K2EuGeSe5 [P21/c] by r²SCAN+rVV10 shifted to the HSE06 gap -> calculated absorption onset relative to the band gap 0.10 eV, threshold energy for direct absorption of 10 per micrometer 1.87 eV, absorption coefficient at 589 nm from direct transitions 12 per μm, ideal solar cell efficiency for a 0.5 μm thick absorber with direct absorption only 24.3 %
Ba2NbVO6 [I4/mmm] by r²SCAN+U shifted to the HSE06 gap -> calculated absorption onset relative to the band gap 1.91 eV, threshold energy for direct absorption of 10 per micrometer 3.74 eV, absorption coefficient at 589 nm from direct transitions 0.025 per μm, ideal solar cell efficiency for a 0.5 μm thick absorber with direct absorption only 1.4 %
CaSc2PaS6 [R3] by r²SCAN shifted to the HSE06 gap -> calculated absorption onset relative to the band gap 0.00 eV, threshold energy for direct absorption of 10 per micrometer 2.14 eV, absorption coefficient at 589 nm from direct transitions 0.00 per μm, ideal solar cell efficiency for a 0.5 μm thick absorber with direct absorption only 18.3 %
RhRuTaO6 [P42nm] by r²SCAN shifted to the HSE06 gap -> calculated absorption onset relative to the band gap 0.07 eV, threshold energy for direct absorption of 10 per micrometer 1.88 eV, absorption coefficient at 589 nm from direct transitions 41 per μm, ideal solar cell efficiency for a 0.5 μm thick absorber with direct absorption only 24.7 %
FrRb2TaTe4 [I-42m] by r²SCAN+rVV10 shifted to the HSE06 gap -> calculated absorption onset relative to the band gap 0.05 eV, threshold energy for direct absorption of 10 per micrometer 2.51 eV, absorption coefficient at 589 nm from direct transitions 1.4 per μm, ideal solar cell efficiency for a 0.5 μm thick absorber with direct absorption only 20.8 %
Ca3PuBr8 [R-3m] by r²SCAN+rVV10 shifted to the HSE06 gap -> calculated absorption onset relative to the band gap 0.02 eV, threshold energy for direct absorption of 10 per micrometer 2.64 eV, absorption coefficient at 589 nm from direct transitions 8.0 per μm, ideal solar cell efficiency for a 0.5 μm thick absorber with direct absorption only 28.6 %
Cr3Sb(PO4)6 [P1] by r²SCAN+U shifted to the HSE06 gap -> calculated absorption onset relative to the band gap 0.01 eV, threshold energy for direct absorption of 10 per micrometer 1.20 eV, absorption coefficient at 589 nm from direct transitions 15 per μm, ideal solar cell efficiency for a 0.5 μm thick absorber with direct absorption only 32.9 %
KVBrCl4 [C2/m] by r²SCAN+U+rVV10 shifted to the HSE06 gap -> calculated absorption onset relative to the band gap 0.17 eV, threshold energy for direct absorption of 10 per micrometer 3.14 eV, absorption coefficient at 589 nm from direct transitions 0.00 per μm, ideal solar cell efficiency for a 0.5 μm thick absorber with direct absorption only 12.6 %
K2AgSb [Cmcm] by r²SCAN+rVV10 shifted to the HSE06 gap -> calculated absorption onset relative to the band gap 0.46 eV, threshold energy for direct absorption of 10 per micrometer 2.36 eV, absorption coefficient at 589 nm from direct transitions 0.52 per μm, ideal solar cell efficiency for a 0.5 μm thick absorber with direct absorption only 15.7 %
MgMnCrS4 [C2/c] by r²SCAN shifted to the HSE06 gap -> calculated absorption onset relative to the band gap 0.12 eV, threshold energy for direct absorption of 10 per micrometer 0.96 eV, absorption coefficient at 589 nm from direct transitions 3.3 per μm, ideal solar cell efficiency for a 0.5 μm thick absorber with direct absorption only 24.7 %
Rb3Y2NpTe6 [C2/m] by r²SCAN+rVV10 shifted to the HSE06 gap -> calculated absorption onset relative to the band gap 0.63 eV, threshold energy for direct absorption of 10 per micrometer 3.04 eV, absorption coefficient at 589 nm from direct transitions 0.00 per μm, ideal solar cell efficiency for a 0.5 μm thick absorber with direct absorption only 11.3 %
Mn2PtS6 [C2/m] by r²SCAN+rVV10 shifted to the HSE06 gap -> calculated absorption onset relative to the band gap 0.33 eV, threshold energy for direct absorption of 10 per micrometer 1.62 eV, absorption coefficient at 589 nm from direct transitions 39 per μm, ideal solar cell efficiency for a 0.5 μm thick absorber with direct absorption only 24.4 %
K4Cd2PbSn [Amm2] by r²SCAN shifted to the HSE06 gap+SOC -> calculated absorption onset relative to the band gap 0.29 eV, threshold energy for direct absorption of 10 per micrometer 1.31 eV, absorption coefficient at 589 nm from direct transitions 62 per μm, ideal solar cell efficiency for a 0.5 μm thick absorber with direct absorption only 3.0 %
P2Se [Pm] by r²SCAN+rVV10 shifted to the HSE06 gap -> calculated absorption onset relative to the band gap 0.52 eV, threshold energy for direct absorption of 10 per micrometer 2.59 eV, absorption coefficient at 589 nm from direct transitions 1.8 per μm, ideal solar cell efficiency for a 0.5 μm thick absorber with direct absorption only 16.4 %
Ni3PaO6 [R3] by r²SCAN+U shifted to the HSE06 gap -> calculated absorption onset relative to the band gap 0.14 eV, threshold energy for direct absorption of 10 per micrometer 1.73 eV, absorption coefficient at 589 nm from direct transitions 35 per μm, ideal solar cell efficiency for a 0.5 μm thick absorber with direct absorption only 26.8 %
RbLi2PSe4 [I-42m] by r²SCAN+rVV10 shifted to the HSE06 gap -> calculated absorption onset relative to the band gap 0.91 eV, threshold energy for direct absorption of 10 per micrometer 4.07 eV, absorption coefficient at 589 nm from direct transitions 0.00 per μm, ideal solar cell efficiency for a 0.5 μm thick absorber with direct absorption only 3.2 %